formula & symmetry & system & theory & remark & net p spin on the atom (in its PAW sphere) [electrons] \\
\hline
low quartz (silicon dioxide) & - & complex of Si-site As and Si-site Ga (As$_{\mathrm{Si}}$–Ga$_{\mathrm{Si}}$), charge -1, spin 1/2, about C1 symmetry, nucleus: O with 1 Si at 1.62 Å and 1 As at 1.75 Å, 1.75 Å from the atom with the most spin & HSE06 & this charge is never the stable one & 0.029 \\
HfO2 & Pca21 & Sc on Hf's site, charge 0, spin 1/2, about C1 symmetry, nucleus: O with 3 Hf at 2.04 to 2.16 Å, 2.74 Å from the atom with the most spin & HSE06 & a lower, rearranged state exists; the electron may be partly the host's own & 0.023 \\
m-zirconium oxide & - & Zr-site W (W$_{\mathrm{Zr}}$), charge -1, spin 3/2, about C1 symmetry, nucleus: O with 3 Zr at 2.14 to 2.25 Å and 1 W at 2.15 Å, 2.15 Å from the atom with the most spin & HSE06 & - & 0.012 \\
sapphire (aluminium oxide) & - & Pt interstitial defect (Pt$_{\mathrm{i}}$), charge -1, spin 1/2, about C1 symmetry, nucleus: O with 3 Al at 1.81 to 1.99 Å and 1 Pt at 2.15 Å, 2.15 Å from the atom with the most spin & HSE06 & this charge is never the stable one & 0.126 \\
w-aluminium nitride & - & complex of Al-site Hf and Al-site Li (Hf$_{\mathrm{Al}}$–Li$_{\mathrm{Al}}$), charge +1, spin 1, about Cs symmetry, nucleus: N with 2 Al at 1.85 Å, 1 Li at 1.98 Å and 1 Hf at 1.99 Å, 3.22 Å from the atom with the most spin & HSE06 & - & 0.044 \\
hexagonal gallium(III) nitride & - & complex of Ga-site Sc and Ga-site Zn (Sc$_{\mathrm{Ga}}$–Zn$_{\mathrm{Ga}}$), charge 0, spin 1/2, about Cs symmetry, nucleus: N with 2 Ga at 1.91 Å, 1 Zn at 1.97 Å and 1 Sc at 2.06 Å, 3.25 Å from the atom with the most spin & HSE06 & - & 0.064 \\
rutile titania & - & Ti-site Tc (Tc$_{\mathrm{Ti}}$), charge -1, spin 1, about D2h symmetry, nucleus: O with 2 Ti at 1.94 to 1.95 Å and 1 Tc at 2.00 Å, 2.0 Å from the atom with the most spin, mean of 2 alike & HSE06 & - & 0.020 \\
monoclinic gallia & - & complex of Ga-site Ge and Ga-site Mg (Ge$_{\mathrm{Ga}}$–Mg$_{\mathrm{Ga}}$), charge +1, spin 1/2, on the Ga site with 4 O at a mean 1.84 Å and the Ga site with 6 O at a mean 2.00 Å, about C1 symmetry, nucleus: O with 3 Ga at 1.91 to 2.04 Å, 2.34 Å from the atom with the most spin & HSE06 & - & 0.328 \\
wurtzite ZnO & P63mc & Ag on Zn's site next to N on O's site, charge -1, spin 1/2, about C3v symmetry, nucleus: O with 4 Zn at 1.95 to 2.02 Å, 3.08 Å from the atom with the most spin, mean of 3 alike & HSE06 & - & 0.014 \\
rutile SnO2 & P42/mnm & Mo on Sn's site, charge +1, spin 1/2, about D2h symmetry, nucleus: O with 3 Sn at 2.05 to 2.08 Å, 3.8 Å from the atom with the most spin, mean of 4 alike & HSE06 & - & 0.005 \\
h-BN & P63/mmc & Si on B's site next to a vacancy of N, at the measured lattice, charge -1, spin 1/2, about C2 symmetry, nucleus: N with 3 B at 1.40 to 1.44 Å, 2.76 Å from the atom with the most spin, mean of 2 alike & HSE06 & - & 0.009 \\
cubic Y2O3 & Ia-3 & Ge on Y's site next to Ge on Y's site, charge +1, spin 1/2, on the Y site with 6 O at a mean 2.28 Å and the Y site with 6 O at a mean 2.28 Å, about C1 symmetry, nucleus: O with 1 Ge at 1.85 Å and 3 Y at 2.36 to 2.47 Å, 1.85 Å from the atom with the most spin & HSE06 & this charge is never the stable one & 0.046 \\
α-quartz GeO2 & P3121 & Hf on Ge's site next to Hf on Ge's site, charge +1, spin 1/2, about C1 symmetry, nucleus: O with 2 Hf at 2.09 to 2.13 Å, with the most spin & HSE06 & a lower, rearranged state exists & 0.681 \\
ordered Hf$_{0.5}$Zr$_{0.5}$O$_2$ & #7 & complex of O-site N and Hf-site Ti (N$_{\mathrm{O}}$–Ti$_{\mathrm{Hf}}$), polar orthorhombic phase, Hf and Zr in alternate (001) planes, charge 0, spin 1/2, on the O site with 2 Hf and 1 Zr at a mean 2.11 Å, about C1 symmetry, nucleus: N with 1 Ti at 1.94 Å, 1 Hf at 2.26 Å and 1 Zr at 2.29 Å, part of the defect and with the most spin & HSE06 & this charge is never the stable one & 0.534 \\
MgO & Fm-3m & Li on Mg's site, charge +1, spin 1, about Cs symmetry, nucleus: O with 6 Mg at 2.08 to 2.14 Å, 2.95 Å from the atom with the most spin, mean of 2 alike & HSE06 & HSE06, which gave the structure, may spread the hole too far & 0.037 \\
tetragonal SrTiO3 & I4/mcm & Mo on Ti's site, charge +1, spin 1/2, about C1 symmetry, nucleus: O with 1 Mo at 1.86 Å, 1 Ti at 2.14 Å and 2 Sr at 2.69 to 2.73 Å, 1.86 Å from the atom with the most spin & HSE06 & some of the distortion may be the host's own & -0.021 \\